DFT results

clean Mo(110), surface Mo atom (bonded to 10 Mo, and to Cl of the adsorbate; level with the adsorbate-free surface's top heavy atom; one of 7 alike) beside reacted NbCl5 (split into Cl2Nb (on Mo) and 3 × Cl (on Mo)), θ = 0.89 nm⁻² / PBEsol ΔSCF on r2SCAN+rVV10 geometries (remark: its lab check passed, but had no case like this; other products may be lower) / Mo 3d5/2 core-level binding energy relative to E_F (calibrated against one experimental peak): 227.74 eV / molybdenum 3d5/2 core-electron binding energy shift (ΔCEBE) from the same level in the substrate: -0.16 eV